First-principles data

[DSH] wurtzite cadmium selenide (P6₃mc, #186), Nb(Cd), doped with 12.5% niobium (remark: doubtful: the moment doesn't fit the electron count, so bands are partly filled on this k-mesh): computed widest gap near the Fermi level = 0.898 eV, computed gap between filled and empty levels = 0.000 eV, net spin moment of the cell = 2.75 μB, largest spin moment on one atom = 1.885 μB; vs experiment: undoped CdSe (α, P63mc): band gap 1.74 eV (298 K)